First-principles data

Formula, System, Method, Remark, "Core-level Ru 3d5/2 binding energy (from the Fermi level, calibrated to one measured line) [eV]", Core-level Ru 3d5/2 binding-energy shift (relative to the substrate's own line) [eV], Initial-state part of the Ru 3d5/2 shift (relative to the substrate's own line) [eV], Final-state (screening) part of the Ru 3d5/2 shift (relative to the substrate's own line) [eV]
clean Ru(0001) surface, "surface Ru atom (bonded to H and 9 Ru; level with the adsorbate-free surface's top heavy atom; one of 2 alike) beside reacted MeCHO (split into C2H3O (on Ru) and H (on Ru)), adsorbate coverage of 0.99 per nm²", r2SCAN ΔSCF on r2SCAN+rVV10 geometries, other products may be lower, 279.61, -0.38, -0.30, -0.08